r²SCAN run on EuCu5Al7 (Imm2, No. 44) finished: average Bader charge of Eu = 1.13 e, average Bader charge of Cu = -1.16 e, average Bader charge of Al = 0.67 e